Simulation summary

compound  space group  case  method  remark  result
In₃AsSeS  #5  -  r²SCAN-L  -  density of states within about 0.4 eV of the Fermi level 0.281 states/eV per atom
Ba₄GeP  #123  -  GGA-PBEsol  -  density of states within about 0.4 eV of the Fermi level 0.637 states/eV per atom
indium tantalum selenide (InTaSe₄)  #13  uniaxially strained by +2% along [100]  rev-vdW-DF2  -  density of states within about 0.4 eV of the Fermi level 0.216 states/eV per atom
strontium copper oxide (SrCuO₂)  #65  -  GGA-PBEsol  -  density of states within about 0.4 eV of the Fermi level 0.210 states/eV per atom
intermetallic Rh₆ZnGaSn₄  #191  -  GGA-PBEsol  -  density of states within about 0.4 eV of the Fermi level 0.648 states/eV per atom; shear modulus (Hill average) 64.11 GPa; Young's modulus (Hill average) 168.3 GPa; elastic constant C11 220.5 GPa; elastic constant C12 110.6 GPa; elastic constant C13 101.5 GPa
SrMg6In2  P4/mmm  -  HSE  -  density of states within about 0.4 eV of the Fermi level 0.355 states/eV per atom; highest zone-centre vibration of the computed cell 238.7 cm⁻¹
fluorite-type CoSi₂  -  -  sX-LDA  doubtful  density of states within about 0.4 eV of the Fermi level 0.271 states/eV per atom
intermetallic CuPdAu₇  #149  -  LDA  -  density of states within about 0.4 eV of the Fermi level 0.316 states/eV per atom; energy of mixing from Pd2Au7 and Cu2Au7 in the P-31m structure -3.930 meV/atom; highest zone-centre vibration of the computed cell 182.6 cm⁻¹
Pt4S3Se5  P3m1  +3% biaxial strain in the (0001) plane, other dimensions held  rVV10  -  density of states within about 0.4 eV of the Fermi level 0.279 states/eV per atom; energy relative to the unstrained cell 24.49 meV/atom; mean in-plane stress, positive in tension 5.886 GPa
intermetallic Na₄Ni₅Pd  #8  -  HISS  -  density of states within about 0.4 eV of the Fermi level 0.259 states/eV per atom; spin polarisation near the Fermi level -7.73 %; largest spin moment on one atom 1.036 μB
hafnium zirconium oxide (HfZrO₂)  #150  -  OFR2  -  density of states within about 0.4 eV of the Fermi level 0.055 states/eV per atom; energy of mixing from ZrO and HfO in the P-62m structure 3.191 meV/atom
Ag4InSn3Sb4  Pm  -  GGA-PBEsol  doubtful: the k-mesh, or the interpolation on it, may be too coarse  density of states within about 0.4 eV of the Fermi level 0.417 states/eV per atom; highest zone-centre vibration of the computed cell 159.4 cm⁻¹